DFT results

Calculations on Al on Si's site next to a vacancy of O in α-quartz SiO2 (space group P3221) (charge 0, spin 1/2, about C1 symmetry, nucleus: O with 1 Si at 1.60 Å and 1 Al at 1.68 Å, 3.35 Å from the atom with the most spin) with r2SCAN on HSE06 geometries (remark: this charge is never the stable one) yield a ¹⁷O quadrupole coupling constant of -3.49 MHz and a local spin population from Voronoi analysis of 0.034 electrons.

Calculations on the oxygen self-interstitial (O_{i}) in monoclinic HfO2 (space group P2_1/c) (charge -1, spin 1/2, about C1 symmetry, nucleus: O with 3 Hf at 2.04 to 2.14 Å, 2.51 Å from the atom with the most spin) with r2SCAN on HSE06 geometries (remark: this charge is never the stable one) yield a ¹⁷O quadrupole coupling constant of 0.82 MHz and a local spin population from Voronoi analysis of 0.039 electrons.

With r2SCAN on HSE06 geometries, we obtain for an aluminum–oxygen divacancy (VAl–VO) in θ-Al2O3 (space group C2/m) (charge +2, spin 3/2, on the Al site with 4 O at a mean 1.77 Å and the O site with 3 Al at a mean 1.83 Å, about Cs symmetry, nucleus: O with 3 Al at 1.80 to 1.94 Å, 2.98 Å from the atom with the most spin, mean of 2 alike) (remark: the ground state is unsure) a ¹⁷O quadrupole coupling constant of -6.20 MHz and a local spin population from Voronoi analysis of 0.462 electrons.